When the surface step MoO(OH)Cl<sub>2</sub>* + H* ⟶ MoOCl<sub>2</sub>* + H<sub>2</sub>O* on Mo<sub>5</sub>Si<sub>3</sub>(110) terminated by Si is calculated with r2SCAN+rVV10//rev-vdW-DF2 (remark: the same calculation in rev-vdW-DF2 missed its lab check; a bond is so stretched that an adsorbate may be little more than its pieces; close to its periodic image, so may depend on the cell's size; the barrier may be far too high, as the path may not begin at the reactant's lowest pose; only an estimate, as no saddle converged), the E<sub>a</sub> relative to separately adsorbed reactants is 2.05 eV.
We ran RPBE//rev-vdW-DF2 on Si<sub>2</sub>Cl<sub>6</sub> adsorbed on Si-terminated NbSi<sub>2</sub>(10-12) precovered with 5.2 Br per nm² (1.53 nm² cell) (remark: the same calculation in rev-vdW-DF2 missed its lab check on clean surfaces; the surface itself rearranges) and found that its binding energy to the surface (negative if bound) is 0.40 eV and its adsorption energy relative to that on the clean surface (positive = destabilized) is -0.03 eV.
When SiH2I2 adsorbed on Co/Si-terminated CoSi(100) precovered with 1.3 iPr-amd per nm² (1.56 nm² cell, iPr-amd: N,N'-diisopropylacetamidinate) is calculated with optB88-vdW//rev-vdW-DF2 (remark: the same calculation in rev-vdW-DF2 missed its lab check on clean surfaces), the binding energy to the surface (negative if bound) is -2.09 eV.
When a slab model of the antipolar orthorhombic Pbca Hf<sub>0.5</sub>Zr<sub>0.5</sub>O<sub>2</sub> (001) surface (free-standing, 6 cation layers) (indexed on a 10.0 × 5.2 × 5.1 Å cell, Hf and Zr in alternate planes, bare, doped with 1 Si for Hf per 53 Å² cell, dopants in the middle layers) is calculated with r2SCAN+rVV10 (remark: not checked against measurements; the k-mesh can miss a band edge), the ionization energy of the surface with the higher vacuum level is 7.07 eV, the ionization potential (IP) at the face with the lower vacuum level is 7.04 eV, the χ (face with higher E<sub>vac</sub>) is 3.10 eV, the E<sub>EA</sub> on the low-vacuum-level side of the slab is 3.07 eV and the calculated band gap E<sub>g</sub> (counting any surface states) is 3.97 eV.
We ran PBEsol + Boltzmann transport on monoclinic CoGe (remark: the same calculation in r2SCAN missed its lab check) and found that its electron MFP at 295 K from the ρλ product and phonon-limited resistivity (ρλ/ρ), xx, along a is 5.70 nm, its electron MFP at 295 K from the ρλ product and phonon-limited resistivity (ρλ/ρ), yy, along b is 9.12 nm, its zz electron mean free path at 295 K, as ρλ over the phonon-limited resistivity is 4.61 nm, its λ<sub>xx</sub>, current-weighted, at 295 K, along a is 7.23 nm, its ⟨λ⟩_yy at 295 K, current-weighted, along the b axis is 10.3 nm and its current-weighted electron mean free path at 295 K, zz is 5.77 nm.
We ran rev-vdW-DF2 on the splitting of adsorbed SiH<sub>2</sub>F<sub>2</sub> into adsorbed SiH<sub>2</sub>F and one fluorine adatom on the silicon-terminated (210) face of HfSi (axis lengths b < c < a) (remark: not checked against measurements) and found that its ΔE<sub>r</sub> (each adsorbed species calculated separately) is -0.06 eV.
We ran LAK on r2SCAN geometries on a Zn atom (bonded to 5 O at 1.93 to 2.45 Å) in amorphous multicomponent oxide with In, Ga and Zn cations in a mole ratio of 1:3:6 (defect-free, quenched sample 8) (remark: such values missed their lab check; a learned potential made the glass) and found that its electric quadrupole interaction constant C_Q(⁶⁷Zn) is 22.8 MHz.
When the reaction Ga* + Hhfac(g) → Ga(hfac)* + H* (on O) at a top Ga atom (originally bonded to 3 O) on clean β-Ga<sub>2</sub>O<sub>3</sub>(010) (1.37 nm² cell) is calculated with rev-vdW-DF2//r2SCAN+rVV10 (remark: not checked against measurements; a state may be metastable; the surface is metastable, as it has a lower form), the reaction energy for uptake of the ligand is -2.89 eV.
When P on Si's site in ZrSiO4 (I41/amd) (charge -2, spin 1/2, about C1 symmetry, nucleus: Si with 4 O at 1.66 to 1.74 Å and 1 P at 2.45 Å, 2.45 Å from the atom with the most spin) is calculated with DFT-HSE06 (remark: this charge is never the stable one; the isotropic part lacks core polarization), the smallest-magnitude principal value of the ²⁹Si hyperfine tensor is -35.4 MHz, the ²⁹Si hyperfine parameter A<sub>2</sub> (principal values ordered by magnitude) is -35.5 MHz and the silicon-29 hyperfine interaction along the principal axis of strongest coupling is -49.2 MHz.
When nitrogen on the oxygen site with added hydrogen near the interface of a-HfO<sub>2</sub> on a-In<sub>2</sub>O<sub>3</sub> (0.6 Å into the amorphous In2O3 from interface 1) is calculated with DFT-HSE06 (remark: one site in one model; includes a wider rearrangement of the stack; a lower state of another sort isn't counted; not checked against measurements), the E<sub>b</sub>(H) referenced to H interstitial 4.9 Å inside a-In<sub>2</sub>O<sub>3</sub>, bound > 0, E<sub>F</sub> = E<sub>C</sub> of a-In<sub>2</sub>O<sub>3</sub> is -0.12 eV.
When a substrate-free ZrO<sub>2</sub> film with a thickness of 6 cation layers, cut parallel to the (001) plane of the polar Pca21 crystal (polar axis c, 1×2 cell, with 2 × (OH⁻ added on the positive face and H⁺ added on the negative face), doped with 2 Sc for Zr and 1 O vacancy per 53 Å² cell, dopants in the outermost cation layer at the polarization's positive face) is calculated with PBEsol on r2SCAN+rVV10 geometries (remark: not checked against measurements; includes a lasting rearrangement of the host), the solution energy of scandium for host + bixbyite Sc<sub>2</sub>O<sub>3</sub> → Sc-doped host + monoclinic ZrO<sub>2</sub> is -0.025 eV per Sc.
When the etch step (*O)2SiF2 + HF(g) + NH3(g) → (*O)SiF3 + *OH + NH3(g) (HF breaking the Si-O back bond, with NH3 as the proton's relay) on amorphous SiO<sub>2</sub> surface with an OH density of 4.1 nm⁻² (at a site where one Si atom starts bonded to F at 1.58, F at 1.58, O at 1.59, O at 1.61 Å, 1.45 nm² cell) is calculated with RPBE//r2SCAN+rVV10 (remark: r2SCAN+rVV10 missed its lab check on barriers; a barrierless path may exist; a better way to the gas may need less; a higher saddle may lie on the way; one patch of a glass that a learned potential made; one site of one small amorphous model; the reference surface relaxed to a lower form; the saddle covers only a later part of the step; the surface is metastable, as it has a lower form), the effective activation energy E<sub>a</sub>,eff (largest uphill climb from any state to a later one, desorption included) is 0.84 eV.
When NH<sub>2</sub>(ads) on clean Ru(10-10) (coverage 1.09 per nm², intact) is calculated with rev-vdW-DF2 (remark: the same calculation in r2SCAN+rVV10 missed its lab check), the ΔE<sub>ads</sub> (negative means binding) is -3.69 eV.
When HBr-covered Cu<sub>2</sub>O(111) (7.3 HBr/nm², initially bare) (1.24 nm² cell) is calculated with rev-vdW-DF2//r2SCAN+rVV10 (remark: a rebuilt layer, which a real surface needn't reach), the modification-induced vacuum level shift, measured against the potential deep inside the slab is 0.09 eV.
We ran rev-vdW-DF2 on gaseous CuC9H15N2, the monomer of Cu3(C9H15N2)3 (C9H15N2 has SMILES CC(C)c1cc(C(C)C)[n-]n1) (from the crystal with space group P21/c, 4 formula units per primitive cell) and found that its dipole moment is 4.08 D.
We ran DFT-r2SCAN on an O atom (bonded to 2 In, 1 Ga and 1 Zn; 2.96 Å from the defect) at an O vacancy holding two H (charge +2; as one H on metal and a hydroxyl; the missing O was bonded to 2 In and 2 Zn; nearest metals In at 1.9 Å, Zn at 2.1 Å, Zn at 2.2 Å, Ga at 3.1 Å and In at 3.2 Å) in amorphous multicomponent oxide with In, Ga and Zn cations in a mole ratio of 1:1:4 (remark: not checked against measurements; a learned potential made the glass; without the cell's charged background, about 0.2 eV higher per unit of positive charge; with the core hole its sign may differ) and found that its O 1s binding energy shift in the initial-state approximation, relative to the O mean in the pristine film is 0.11 eV and its initial-state O 1s core-level shift (CLS) from the same atom's binding energy in the pristine structure is 0.10 eV.
When the gas-phase proton-transfer reaction GeCl4 + (CH3)2NNH2 → GeCl3NHN(CH3)2 + HCl is calculated with PW6B95-D3(BJ)//ωB97X-D3(BJ) (remark: the same calculation in ωB97M-V missed its lab check on activation energies), the ΔH‡(298 K) relative to separated reactants on the singlet surface is 60.7 kJ mol⁻¹.
When a H–Cl defect pair (H<sub>i</sub>–Cl<sub>S</sub>) in 2H-WS<sub>2</sub> (P6<sub>3</sub>/mmc) (2H polytype, at the measured lattice, charge 0, Cs symmetry) is calculated with RPBE, the H–W bond length at the defect is 1.633 Å.
When an O atom (bonded to 2 In and 2 Zn; 3.26 Å from the defect) at an O vacancy (charge 0; the missing O was bonded to 2 In and 2 Zn; nearest metals Zn at 2.1 Å, Zn at 2.2 Å, In at 2.3 Å, In at 2.6 Å and Zn at 3.3 Å) in indium zinc oxide (amorphous, 1 In per 2 Zn) is calculated with DFT-r2SCAN (remark: such values missed their lab check; a learned potential made the glass), the ¹⁷O quadrupolar coupling constant C_Q is 1.05 MHz and the asymmetry parameter η of the electric field gradient tensor is 0.18.
We ran harmonic transition-state theory on optB88-vdW//rev-vdW-DF2 on the reaction TiBr4* → TiBr3* + Br* on Al-terminated γ-TiAl(110) precovered with 8.8 CH3 per nm² (1.37 nm² cell) (remark: the same calculation in rev-vdW-DF2 missed its lab check on clean surfaces' barriers; the surface itself rearranges; counts from the reactant's rearranged layer; the top may be too high, as its layer is in a higher form than the reactant's; the search may have missed a lower arrangement of the layer; may include a further rebuilding of the surface; the layer is metastable; only an estimate, as no saddle converged; may be too fast, as any rise to the separated fragments isn't counted) and found that its log10(reaction probability per collision from the gas) at 300 °C, site blocking by the layer ignored is -6.5.
We ran DFT-r2SCAN on Pd on Zr's site at the coherent twin boundary through the cations on (111) in ZrN (Fm-3m) (remark: not checked against measurements; the reference site may not be converged; a lower structure may be missing) and found that its segregation energy at the site closest to the fault plane (negative = bound) is 0.286 eV, its ΔE<sub>seg</sub> (most favorable site near the fault, negative = segregation favored) is 0.211 eV and its change in fault energy per 1% of sites, estimated for a dilute random solid solution is 14.4 mJ/m².
We ran binary-encounter-Bethe (BEB) theory on G0W0 levels//ωB97X-D3(BJ) on gaseous GePhCl3 (name: trichloro(phenyl)germane) (remark: this method missed its lab check) and found that its maximum total electron-impact ionization cross section is 26.5 Å².
When the etch reaction ZrF4(s) + PEt3(g) → ZrF4(PEt3)(g) of ZrF<sub>4</sub> in its bulk form (C2/c) is calculated with HSE06-D3(BJ)//r2SCAN+rVV10 (remark: only r2SCAN+rVV10 has a lab check's verdict), the overall reaction energy per atom removed is 1.31 eV.
When Ge on Al's site next to Sc on Al's site in wurtzite AlN (P63mc) (in its lowest form at each charge) is calculated with DFT-HSE06 (remark: not checked against measurements), the lowest diagonal component of the elastic dipole tensor in its principal axes, for charge state -1 and a Fermi level at the valence band edge (positive if it swells the crystal) is 11.1 eV, the elastic dipole tensor, middle principal component, q = -1, E<sub>F</sub> at VBM, positive if the defect expands the lattice is 22.5 eV and the elastic dipole tensor, max. principal value (q = -1, E<sub>F</sub> at VBM, > 0 for expansion) is 25.1 eV.